Computed values

Formula & Symmetry & Method & Bulk modulus B [GPa] \\
\hline
ZrBrCl & P4/nmm & PET-OMat-S (machine-learned potential) & 51 \\